Computed values

At the optB88-vdW level, the (0 0 1) surface of NaLiZnSe2 (C2/m, #12) (film 7.9 angstroms in thickness) shows an ionization potential (IP) of 4.7 eV.

At the DFT (PBEsol) level, the (11-20) surface of Th2N2S (P-3m1, #164) (film 12.0 angstroms in thickness) shows an ionization potential (IP) of 3.6 eV.

At the HSEsol level, the (0 1 0) surface of GaAl2AsSb2 (Cm, #8) (film 6.4 angstroms in thickness) shows an ionization potential (IP) of 5.4 eV.

At the r2SCAN+rVV10+SOC level, the (0 1 0) surface of RbInP (C2/m, #12) (film 6.2 angstroms in thickness) shows an ionization potential (IP) of 2.9 eV.

According to DFT (LDA), the (0 1 0) surface of InAlPAs (Pmm2, #25) (film 10.2 angstroms in thickness) has an ionization potential (IP) of 5.1 eV.

At the N12-SX level, the (1 0 0) surface of SrCuSeF (P4/nmm, #129) (film 6.0 angstroms in thickness) shows an ionization potential (IP) of 3.6 eV.

At the DFT (LDA) level, a (100)-oriented slab of Sr2NiO3Cl (about 8 Å thick, with vanadium in place of the outermost nickel) shows an ionization potential (IP) of 3.4 eV.

At the PBE0@PBE level, the (0 0 1) surface of wolframite-type MgWO4 (P2/c, #13) (film 9.9 angstroms in thickness) shows an ionization potential (IP) of 8.8 eV.

According to SCAN+rVV10, the (11-20) surface of LiVSe2 (R3m, #160) (film 16.8 angstroms in thickness) has an ionization potential (IP) of 4.7 eV.

According to DFT (LDA), a (100) film of TlHF2 (about 9 Å thick (on the ordered crystal's own axes)) has an ionization potential (IP) of 7.2 eV.

According to DFT (PBEsol), the (110) surface of NiTeO4 (Imma) (4.3 Å film) (remark: not the ground state) has an ionization potential (IP) of 5.5 eV.

According to DFT (LDA), a (001)-oriented slab of ZrO2 (about 8 Å thick, with selenium in place of the outermost oxygen) has an ionization potential (IP) of 6.1 eV.

At the HSE06+D3 level, a two-dimensional structure of HfZr2TiS8 (Pm, #6) (2L) shows an ionization potential (IP) of 6.8 eV.

According to DFT (r2SCAN), the (0 1 0) surface of Cd3Hg2STe4 (P1, #1) (film 4.5 angstroms in thickness) has an ionization potential (IP) of 5.6 eV.

At the HSE12 level, the (010) surface of Ba2AlSiP (P21/m) (17.3 Å film) shows an ionization potential (IP) of 3.2 eV.

According to vdW-DF-C09, the (0 1 0) surface of ZnSnPSb (Cc, #9) (film 12.7 angstroms in thickness) has an ionization potential (IP) of 4.8 eV.

At the hybrid DFT (HSE06) level, the (010) surface of TlCdBr3 (Pnma) (6.1 Å film) shows an ionization potential (IP) of 7.4 eV.

At the hybrid DFT (HSE06) level, the (110) surface of Lu4Hf3O12 (P-1) (7.8 Å film) shows an ionization potential (IP) of 7.0 eV.

At the DFT (LDA) level, the (0 0 1) surface of CdSe (P42/mnm, #136) (film 8.6 angstroms in thickness) shows an ionization potential (IP) of 5.9 eV. In the lab, CdSe (wurtzite, P63mc) shows an ionisation energy of 6.5 eV.

According to DFT (LDA), the (010) surface of Sr4O3F2 (C2/m) (5.4 Å film) has an ionization potential (IP) of 2.9 eV.

According to r2SCAN+rVV10, the (1 0 0) surface of BaCaCdAs2 (Cmc21, #36) (film 8.8 angstroms in thickness) has an ionization potential (IP) of 3.9 eV.

According to r2SCAN+rVV10, the (1 1 0) surface of Sr2MgSb2 (Cmc21, #36) (film 9.2 angstroms in thickness) has an ionization potential (IP) of 3.2 eV.

According to DFT (PBEsol), the (1 0 1) surface of Fr2PoCl4Br2 (I4/mmm, #139) (film 12.4 angstroms in thickness) has an ionization potential (IP) of 6.4 eV.

According to DFT (LDA), the (1 0 0) surface of KAg2PSe4 (I-42m, #121) (film 13.7 angstroms in thickness) has an ionization potential (IP) of 4.8 eV.